Calculated properties

When orthorhombic Ge2Sc [Fmmm, #69] is calculated with DFT-LDA, the electronic density of states near the Fermi level (within about 0.4 eV) is 0.624 states/eV per atom. When tetragonal FeSr2O2Cl2 [I4/mmm, #139] is calculated with DFT (PBEsol), the wavenumber of the lowest-lying optical phonon at the Brillouin zone centre (negative if imaginary) is 88.89 cm⁻¹. When tetragonal CuCaGeH [P4/nmm, #129] is calculated with BEEF-vdW, the electronic density of states near the Fermi level (within about 0.2 eV) is 0.360 states/eV per atom. When rhombohedral SnGe4 [R3m, #160] (+0.8% [0001] uniaxial strain) is calculated with revTPSS, the calculated band-gap energy is 0.00 eV. We ran DFT (r2SCAN) on cubic ScMg2 [Fd-3m, #227] and found that its volume is 23.3 A^3/atom. We ran TASK on orthorhombic In2Al2N2PAs [Pmm2, #25] and found that its calculated band-gap energy is 0.00 eV. We ran DFT (PBEsol) on K2NiF4-type C2S [I4/mmm, #139] (+1% (100) biaxial strain) and found that its calculated band-gap energy is 4.25 eV. When CdHgZnTe3 [Pmm2] is calculated with PET-OMat-S (machine-learned potential), the bulk modulus is 36 GPa. When tetragonal indium bismuthide [P4/nmm, #129] is calculated with DFT (r2SCAN), the electronic density of states near the Fermi level (within about 0.2 eV) is 0.233 states/eV per atom and the Fermi-surface average of v_F is 6.125 10⁵ m/s. When BaSrCu3O5 [Amm2] (-1% biaxial strain in the (001) plane) is calculated with hybrid DFT (HSE06), the volume is 14.7 A^3/atom. We ran DFT (r2SCAN) on hexagonal CuNiSr2As2 [P-6m2, #187] and found that its volume is 21.9 A^3/atom. When orthorhombic Co2YLa [Amm2, #38] is calculated with hybrid DFT (HSE06), the volume is 23.9 A^3/atom. When tetragonal Sr2Se3 [I41md, #109] is calculated with DFT (r2SCAN), the E_form is -1.78 eV/atom. We ran DFT (r2SCAN) on BaCu2O2 [I41/amd] (+4.5% shear strain between [001] and [100]) (remark: without LO-TO splitting) and found that its highest Γ-point phonon frequency is 613 cm⁻¹. We ran vdW-DF2 on MgGeSbAsO8 [Cm] and found that its volume is 12.9 A^3/atom. We ran PET-OMat-S+D3(BJ) (machine-learned potential) on monoclinic Mo3SSe4Te [Cm, #8] (-1.2% (100) biaxial strain) and found that its wavenumber of the lowest-lying optical phonon at the Brillouin zone centre (negative if imaginary) is 88.87 cm⁻¹.